Calculated properties

crystal	symmetry	functional	remark	result
Ag2GeRaS4(001) slab	I-42m, #121	r2SCAN	may be polar	surface energy γ 0.71 J/m2
LaIr3Ge2	P6/mmm	r2SCAN+rVV10	-	E_f -0.72 eV per atom
Ni2Ir intermetallic	Cmcm, #63	PBEsol	-	incompressibility 284 GPa
strontianite (SrCO3)	Pnma	HSE06	-	magnetic moment per atom 0.00 μB/atom